Q: What does hybrid DFT (HSE06) give for AuGeAs2 (space group #12) (biaxial ε∥ = +3%, (100) plane)?
A: The volume per atom is 21.3 A^3/atom.